With r2SCAN+rVV10, we obtain for a gain peak (mostly the bend of OH bonded to Mg and Si) in the infrared difference spectrum (after less before, reacting groups only, field normal to the surface, 20 cm-1 line width) of the step Mg-O-H* + Hf(NMe2)4 → Mg-O-Hf(NMe2)3* + HNMe2 (earlier: MgCp2 binds at O-H and loses Cp as CpH, then H2O replaces the grafted group's Cp with OH, releasing CpH) on OH-terminated α-cristobalite SiO₂(101) with 4.9 single Si-OH groups per nm² (computational cell 1.6 nm² in area) (remark: such values missed their lab check in r2SCAN+rVV10; other bonds also changed, which the equation doesn't show; the product may have lower forms) a ν̃_harm of 1032 1/cm.